Simulation summary

OH-terminated amorphous SiO2 (4.1 OH nm⁻²), reaction [C4H12NSi]* + Ru(chd)(CO)3 → [C4H12NSi]Ru(chd)(CO)2* + CO (Ru(chd)(CO)3 = tricarbonyl(1,3-cyclohexadiene)ruthenium) at a full inhibitor layer of bis(dimethylamino)dimethylsilane (bound by SiMe2(NMe2)2 + H* → SiC4H12N* + C2H7N; 2.1 per nm²), 1.45 nm² periodic slab, gas held at 10 Pa by transition-state theory on HSE06-D3(BJ)//r2SCAN+rVV10 (remark: not checked against measurements; an unconfirmed saddle; one patch of a glass that a learned potential made; the separated products may be too high; the slab has a lower form; with estimated vibrations) => log10 of net reaction events per site per second at 150 °C, disregarding competing reactions -16.4, log10 of net reaction events per site per second at 250 °C, disregarding competing reactions -13.3, log10 of net reaction events per site per second at 350 °C, disregarding competing reactions -11.2
clean (110) surface of tungsten, reaction [C2H5S]* + HfCp(NMe2)3 → NMe2* + [C2H5S]Hf(C5H5)(NMe2)2 (HfCp(NMe2)3 = (cyclopentadienyl)tris(dimethylamido)hafnium) at a full inhibitor layer of ethanethiol (bound by EtSH → C2H5S* + ½ H2; 6.1 per nm²), 1.48 nm² periodic slab, gas held at 10 Pa by transition-state theory on optB88-vdW//r2SCAN+rVV10 (remark: not checked against measurements; from a constrained structure, not a true saddle; the final products' energy is unknown; with estimated vibrations) => log10 of net reaction events per site per second at 150 °C, disregarding competing reactions -77.2, log10 of net reaction events per site per second at 250 °C, disregarding competing reactions -63.8, log10 of net reaction events per site per second at 350 °C, disregarding competing reactions -54.7
OH-terminated amorphous Al2O3 (7.2 OH nm⁻²), reaction O-[C3H9Si]* + GaCl3 → O-GaCl2* + [C3H9Si]Cl at a full inhibitor layer of (dimethylamino)trimethylsilane (bound by SiMe3(NMe2) + H* → SiC3H9* + C2H7N; 2.7 per nm²), 1.11 nm² periodic slab, gas held at 10 Pa by transition-state theory on rev-vdW-DF2//r2SCAN+rVV10 (remark: not checked against measurements; one patch of a glass that a learned potential made; the slab has a lower form; with estimated vibrations) => log10 of net reaction events per site per second at 150 °C, disregarding competing reactions -5.9, log10 of net reaction events per site per second at 250 °C, disregarding competing reactions -5.0, log10 of net reaction events per site per second at 350 °C, disregarding competing reactions -4.3
clean (111) surface of copper, reaction Ru(dmbd)(CO)3 → Ru(CO)3* + dmbd* (Ru(dmbd)(CO)3 = tricarbonyl(2,3-dimethylbutadiene)ruthenium) at a full inhibitor layer of ethanol (bound by EtOH → C2H5O* + ½ H2; 4.7 per nm²), less one molecule per cell,, 1.48 nm² periodic slab, gas held at 10 Pa by transition-state theory on rev-vdW-DF2//r2SCAN+rVV10 (remark: not checked against measurements; a by-product's leaving isn't counted; from a constrained structure, not a true saddle; the inhibitors move aside, over an unknown barrier; the product can fall back, so it assumes a further step that takes 1 s; with estimated vibrations) => log10 of net reaction events per site per second at 150 °C, disregarding competing reactions -8.8, log10 of net reaction events per site per second at 250 °C, disregarding competing reactions -9.9, log10 of net reaction events per site per second at 350 °C, disregarding competing reactions -10.6
bare TiN(100), reaction Ru(tmm)(CO)3 → Ru(tmm)(CO)2* + CO* (Ru(tmm)(CO)3 = tricarbonyl(trimethylenemethane)ruthenium) at a full inhibitor layer of butyltrihydroxysilane (bound by Si(nBu)(OH)3 → SiC4H11O3* + ½ H2; 5.6 per nm²), 1.78 nm² cell, gas at 10 Pa by transition-state theory on r2SCAN+rVV10 (remark: not checked against measurements; a surface atom is drawn up, over an unknown barrier; from a constrained structure, not a true saddle; its electronic state is in doubt; the final products' energy is unknown; with estimated vibrations) => log10 of net reaction events per site per second at 150 °C, disregarding competing reactions -115.4, log10 of net reaction events per site per second at 250 °C, disregarding competing reactions -93.8, log10 of net reaction events per site per second at 350 °C, disregarding competing reactions -79.1
clean (0001) surface of ruthenium, reaction Hf(OtBu)4 → Hf(OtBu)3* + OtBu* (Hf(OtBu)4 = tetrakis(tert-butoxo)hafnium) at a full inhibitor layer of aniline (bound by aniline → C6H6N* + ½ H2; 1.9 per nm²), less one molecule per cell,, 1.57 nm² periodic slab, gas held at 10 Pa by transition-state theory on optB88-vdW//r2SCAN+rVV10 (remark: not checked against measurements; the product can fall back, so it assumes a further step that takes 1 s; with estimated vibrations) => log10 of net reaction events per site per second at 150 °C, disregarding competing reactions 0.3, log10 of net reaction events per site per second at 250 °C, disregarding competing reactions -2.3, log10 of net reaction events per site per second at 350 °C, disregarding competing reactions -4.7
bare Mo(110), reaction Mo(MeCp)(CO)2(NO) → O* + C8H7MoNO2* (Mo(MeCp)(CO)2(NO) = dicarbonyl(methylcyclopentadienyl)(nitrosyl)molybdenum) at a full inhibitor layer of (dimethylamino)trimethylsilane (bound by SiMe3(NMe2) → SiC5H14N* + ½ H2; 2.0 per nm²), 1.54 nm² cell, gas at 10 Pa by transition-state theory on optB88-vdW//r2SCAN+rVV10 (remark: not checked against measurements; from a constrained structure, not a true saddle; the inhibitors move aside, over an unknown barrier; the rate leaves out the wait in a deeper state, so may be far too fast; the top may be a constrained point on the way into the layer; with estimated vibrations) => log10 of net reaction events per site per second at 150 °C, disregarding competing reactions 0.1, log10 of net reaction events per site per second at 250 °C, disregarding competing reactions -0.3, log10 of net reaction events per site per second at 350 °C, disregarding competing reactions -0.5
OH-terminated amorphous HfO2 (6.7 OH nm⁻²), reaction O-H* + HfI4 → O-HfI3* + HI at a full inhibitor layer of ethanol (bound by EtOH + OH* → C2H5O* + H2O; 5.9 per nm²), less one molecule per cell,, 1.19 nm² periodic slab, gas held at 10 Pa by transition-state theory on rev-vdW-DF2//r2SCAN+rVV10 (remark: not checked against measurements; a lower path may exist; an unconfirmed saddle; one patch of a glass that a learned potential made; with estimated vibrations) => log10 of net reaction events per site per second at 150 °C, disregarding competing reactions -11.9, log10 of net reaction events per site per second at 250 °C, disregarding competing reactions -10.0, log10 of net reaction events per site per second at 350 °C, disregarding competing reactions -8.7